Calculated properties

the gas-phase reaction WCl3(OH)3 → WCl2(OH)3 + Cl
functional: a collision-limit estimate on CCSD(T)//PBE0-D3(BJ)
remark: not checked against measurements
log10(k∞,max/s⁻¹) at 200 °C: -8.6
log10(k∞,max/s⁻¹) at 300 °C: -4.1
log10(k∞,max/s⁻¹) at 400 °C: -1.0

the gas-phase reaction MoCl → Mo + Cl
functional: a collision-limit estimate on ωB97M-V//PBE0-D3(BJ)
remark: not checked against measurements
log10(k∞,max/s⁻¹) at 200 °C: -27.0
log10(k∞,max/s⁻¹) at 300 °C: -19.8
log10(k∞,max/s⁻¹) at 400 °C: -14.7

the gas-phase reaction SnH3(OH) → SnH3 + OH
functional: a collision-limit estimate on PBE0-D3(BJ)
remark: not checked against measurements
log10(k∞,max/s⁻¹) at 200 °C: -23.1
log10(k∞,max/s⁻¹) at 300 °C: -16.1
log10(k∞,max/s⁻¹) at 400 °C: -11.2

the gas-phase reaction AlMe(NH2)2 → AlMe(NH2) + NH2
functional: a collision-limit estimate on ωB97M-V//PBE0-D3(BJ)
remark: not checked against measurements
log10(k∞,max/s⁻¹) at 200 °C: -32.2
log10(k∞,max/s⁻¹) at 300 °C: -23.4
log10(k∞,max/s⁻¹) at 400 °C: -17.2

gas-phase reaction GeMe3(SMe) → GeMe3 + SMe
functional: a collision-limit estimate on ωB97M(2)//PBE0-D3(BJ)
remark: not checked against measurements
log10(k∞,max/s⁻¹) at 200 °C: -18.3
log10(k∞,max/s⁻¹) at 300 °C: -11.9
log10(k∞,max/s⁻¹) at 400 °C: -7.4

gas-phase reaction In(thd) → In + thd, thd: 2,2,6,6-tetramethyl-3,5-heptanedionato
functional: a collision-limit estimate on ωB97M(2)//PBE0-D3(BJ)
remark: not checked against measurements; spin-orbit coupling is treated only roughly
log10(k∞,max/s⁻¹) at 200 °C: -25.1
log10(k∞,max/s⁻¹) at 300 °C: -17.6
log10(k∞,max/s⁻¹) at 400 °C: -12.3

the gas-phase reaction Ti(MeCp)(OEt)3 → Ti(MeCp)(OEt)2 + OEt
functional: a collision-limit estimate on r2SCAN-D4//PBE0-D3(BJ)
remark: not checked against measurements
log10(k∞,max/s⁻¹) at 200 °C: -19.1
log10(k∞,max/s⁻¹) at 300 °C: -12.1
log10(k∞,max/s⁻¹) at 400 °C: -7.2

the gas-phase reaction NbF4I → NbF4 + I
functional: a collision-limit estimate on CCSD(T)//PBE0-D3(BJ)
remark: not checked against measurements
log10(k∞,max/s⁻¹) at 200 °C: -5.9
log10(k∞,max/s⁻¹) at 300 °C: -2.0
log10(k∞,max/s⁻¹) at 400 °C: 0.8

gas-phase reaction Ga(SiH3)Cl2 → Ga(SiH3)Cl + Cl
functional: a collision-limit estimate on PBE0-D3(BJ)
remark: not checked against measurements
log10(k∞,max/s⁻¹) at 200 °C: -28.6
log10(k∞,max/s⁻¹) at 300 °C: -20.7
log10(k∞,max/s⁻¹) at 400 °C: -15.1

gas-phase reaction WCl5(NiPr2) → WCl5 + NiPr2
functional: a collision-limit estimate on CCSD(T)//PBE0-D3(BJ)
remark: not checked against measurements; spin-orbit coupling is treated only roughly
log10(k∞,max/s⁻¹) at 200 °C: -0.6
log10(k∞,max/s⁻¹) at 300 °C: 3.1
log10(k∞,max/s⁻¹) at 400 °C: 5.6

gas-phase reaction Mo(PF3)4 → Mo(PF3)3 + PF3
functional: a collision-limit estimate on r2SCAN-D4//PBE0-D3(BJ)
remark: not checked against measurements
log10(k∞,max/s⁻¹) at 200 °C: 2.0
log10(k∞,max/s⁻¹) at 300 °C: 4.9
log10(k∞,max/s⁻¹) at 400 °C: 7.0

gas-phase reaction ZnCl(OH) → Zn(OH) + Cl
functional: a collision-limit estimate on ωB97M-V//PBE0-D3(BJ)
remark: not checked against measurements
log10(k∞,max/s⁻¹) at 200 °C: -31.8
log10(k∞,max/s⁻¹) at 300 °C: -23.4
log10(k∞,max/s⁻¹) at 400 °C: -17.5

gas-phase reaction [InH2(NEtMe)]2 → 2 InH2(NEtMe)
functional: a collision-limit estimate on PBE0-D3(BJ)
remark: not checked against measurements
log10(k∞,max/s⁻¹) at 200 °C: -1.3
log10(k∞,max/s⁻¹) at 300 °C: 2.4
log10(k∞,max/s⁻¹) at 400 °C: 5.0

the gas-phase reaction Al(hfac)3 → Al(hfac)2 + hfac, hfac: hexafluoroacetylacetonato
functional: a collision-limit estimate on r2SCAN-D4//PBE0-D3(BJ)
remark: not checked against measurements; the program warned about an electronic state
log10(k∞,max/s⁻¹) at 200 °C: -21.7
log10(k∞,max/s⁻¹) at 300 °C: -14.1
log10(k∞,max/s⁻¹) at 400 °C: -8.7

gas-phase reaction Si(SiMe3)(OMe)3 → Si(OMe)3 + SiMe3
functional: a collision-limit estimate on ωB97M-V//PBE0-D3(BJ)
remark: not checked against measurements
log10(k∞,max/s⁻¹) at 200 °C: -19.5
log10(k∞,max/s⁻¹) at 300 °C: -12.7
log10(k∞,max/s⁻¹) at 400 °C: -7.9

gas-phase reaction Ag(NEt2) → Ag + NEt2
functional: a collision-limit estimate on ωB97M-V//PBE0-D3(BJ)
remark: not checked against measurements
log10(k∞,max/s⁻¹) at 200 °C: 2.3
log10(k∞,max/s⁻¹) at 300 °C: 4.7
log10(k∞,max/s⁻¹) at 400 °C: 6.4